DFT results

Compound  Space group  Method  Average DOS within approximately ±0.4 eV of the Fermi level [states/eV per atom]
Ag3Mg2Sc3  P-1  r2SCAN meta-GGA  0.758